Simulation summary

Within r²SCAN shifted to the HSE06 gap, FrSrB3H12 (P21212) is found to have a long-wavelength index of refraction of 1.62, a clamped-ion dielectric permittivity ε(∞) of 2.63, an index of refraction at 589 nm of 1.64, a Δn (long-wavelength limit) of 0.006, a birefringence at 589 nm of 0.007 and an Abbe coefficient of 48.